r²SCAN+rVV10 gives WTeBr<sub>4</sub> in No. 79 a net magnetic moment μ of 0.00 μ_B/atom.

r²SCAN+rVV10 gives KMg<sub>4</sub>As<sub>3</sub> (potassium magnesium arsenide) in No. 166 a net magnetic moment μ of 0.00 μ_B/atom.

r²SCAN+rVV10 predicts that BaCu<sub>2</sub>As<sub>2</sub> (barium copper arsenide) in No. 139 has a net magnetic moment μ of 0.00 μ_B/atom.

r2SCAN predicts that intermetallic Mg<sub>2</sub>Hg<sub>2</sub>In in No. 107 has a net magnetic moment μ of 0.00 μ_B/atom.

r2SCAN predicts that intermetallic Ti<sub>2</sub>MoPdCd in No. 107 has a net magnetic moment μ of 0.00 μ_B/atom.

r²SCAN+rVV10 gives ThSiH in No. 63 a net magnetic moment μ of 0.00 μ_B/atom.

r²SCAN+rVV10 predicts that KInIBr<sub>3</sub> in No. 9 has a net magnetic moment μ of 0.00 μ_B/atom.

r2SCAN gives LiNiSb (lithium nickel antimonide) in No. 215 a net magnetic moment μ of 0.00 μ_B/atom.

r²SCAN+rVV10 gives SnF<sub>3</sub> (tin fluoride) in No. 148 a net magnetic moment μ of 0.00 μ_B/atom.

r2SCAN predicts that NaBa2Au3 in P-3m1 has a net magnetic moment μ of 0.00 μ_B/atom.

r2SCAN gives Th3PdBe2Al3 in P-62m a net magnetic moment μ of 0.00 μ_B/atom.

r2SCAN predicts that Cs<sub>2</sub>UO<sub>4</sub> (cesium uranium oxide) in No. 139 has a net magnetic moment μ of 0.00 μ_B/atom.

r2SCAN gives Si<sub>3</sub>O<sub>4</sub>NF in No. 8 a net magnetic moment μ of 0.00 μ_B/atom.

r²SCAN+rVV10 predicts that MgGe<sub>2</sub>As<sub>2</sub>S<sub>2</sub> in No. 164 has a net magnetic moment μ of 0.00 μ_B/atom.

r²SCAN+rVV10 predicts that K<sub>3</sub>SbS<sub>4</sub> in No. 217 has a net magnetic moment μ of 0.00 μ_B/atom.

r2SCAN predicts that intermetallic LuHg<sub>8</sub>Ga in No. 166 has a net magnetic moment μ of 0.00 μ_B/atom.

r²SCAN+rVV10 predicts that NbMo<sub>2</sub>Si<sub>6</sub> (niobium molybdenum silicide) in No. 69 has a net magnetic moment μ of 0.00 μ_B/atom.

r2SCAN gives Ag3CuS2 in I41/amd a net magnetic moment μ of 0.00 μ_B/atom.

HSE06+D3 predicts that Ge2TeI2 in R-3m has a net magnetic moment μ of 0.00 μ_B/atom.

r²SCAN+rVV10 predicts that YAl2SbS6 in Pm has a net magnetic moment μ of 0.00 μ_B/atom.

r2SCAN gives K<sub>3</sub>TlF<sub>4</sub> (potassium thallium fluoride) in No. 139 a net magnetic moment μ of 0.00 μ_B/atom.

r²SCAN+rVV10 predicts that NaPH<sub>2</sub>Se<sub>4</sub> in No. 43 has a net magnetic moment μ of 0.00 μ_B/atom.

r2SCAN predicts that Th2Cd17 in R-3m has a net magnetic moment μ of 0.00 μ_B/atom.

r2SCAN gives NbReB<sub>2</sub> (niobium rhenium boride) in No. 38 a net magnetic moment μ of 0.00 μ_B/atom.

r2SCAN predicts that Nb<sub>2</sub>O<sub>5</sub> (niobium oxide) in No. 141 has a net magnetic moment μ of 0.00 μ_B/atom.

r²SCAN+D4 predicts that AuAlSe<sub>2</sub> (gold aluminum selenide) in No. 72 has a net magnetic moment μ of 0.00 μ_B/atom.

r2SCAN predicts that intermetallic Zr<sub>3</sub>Ga<sub>5</sub> in No. 63 has a net magnetic moment μ of 0.00 μ_B/atom.

PBEsol gives CeRh<sub>3</sub>B (cerium rhodium boride) in No. 221 a net magnetic moment μ of 0.00 μ_B/atom.

r2SCAN predicts that VAlB4 in P6/mmm has a net magnetic moment μ of 0.00 μ_B/atom.

r2SCAN gives BaNdO(BO<sub>3</sub>) in No. 6 (remark: 4f moments left out) a net magnetic moment μ of 0.00 μ_B/atom.

r²SCAN+U+rVV10 predicts that Cs<sub>2</sub>PbVBr<sub>6</sub> (cesium lead vanadium bromide) in No. 225 has a net magnetic moment μ of 0.00 μ_B/atom.

r²SCAN+rVV10 gives BaTm<sub>2</sub>Se<sub>4</sub> (barium thulium selenide) in No. 62 (remark: 4f moments left out) a net magnetic moment μ of 0.00 μ_B/atom.